Computed values

spinel TiS2, +1.12% shear strain between [001] and [110] by r2SCAN -> nearest-neighbor distance averaged over all atoms 2.426 Å, shortest bond length from Ti to its first coordination sphere 2.424 Å, d_max from Ti to its first coordination shell 2.431 Å